Simulation summary

Task: estimate the Boltzmann equation in r2SCAN+rVV10 result for Ba11InSb2As7 in Iba2.
Answer: share of the lattice thermal conductivity that is tunnelling between modes in r2SCAN with dispersion forces at 300 K 42 % and mean width of the phonons, as a share of their frequency, in r2SCAN with dispersion forces at 300 K 3.4 %